Simulation summary

| formula | space group | system | theory | remark | electron effective mass m* [m0] |
|---|---|---|---|---|---|
| Al2GaSb3 | Imm2, no. 44 | - | AM05 | - | 0.15 |
| TaBiCd2O6 | R-3, no. 148 | -2% isotropic strain within the (0001) plane | LAK | - | 0.48 |
| ordered Na2S0.5Se0.5 | P4/mmm, no. 123 | - | GGA-PBEsol | - | 0.25 |
| Tl9Sb2AsS9 | P3m1, no. 156 | +2% isotropic strain within the (11-20) plane | GGA-PBE | - | 0.62 |
| TaBiPb2O6 | I4/m, no. 87 | - | GGA-PBE | - | 0.39 |
| ordered PbSe0.5Te0.5 | Pmn21, no. 31 | - | r²SCAN | - | 0.16 |
| ordered In0.5Ga0.5P0.5As0.5 | Cm, no. 8 | -3% isotropic strain within the (001) plane | GGA-PBE | doubtful: the gap is so narrow that the bands may be inverted | 0.03 |
| InGa3N4 | Amm2 | -1.5% biaxial strain in the (010) plane, other dimensions held | GGA-PBE | - | 0.10 |
| vacancy-ordered double perovskite K2PtBr6 | Fm-3m | - | GLLB-SC | - | 0.56 |
| yttrium niobate | P21/c, no. 14 | - | GGA-PBE | doubtful | 0.67 |
| Sn2GeSiO8 | I-4 | - | GGA-PBE | - | 0.16 |
| matlockite (PbFCl) | - | -3% isotropic strain within the (001) plane | GGA-PBE | - | 0.48 |
| Sn2Rb2O3 | R-3m, no. 166 | lattice fixed to that of K2Sn2O3 | GGA-PBE | - | 0.27 |
| Cd2SSe | Cm | +1.5% shear strain between [100] and [010] | GLLB-SC | - | 0.13 |
| ordered SnS0.5Se1.5 | P3m1, no. 156 | - | PBE+D3(BJ) | - | 0.29 |
| PbSiN2 | R3m, no. 160 | - | PBE+D3(BJ) | - | 0.40 |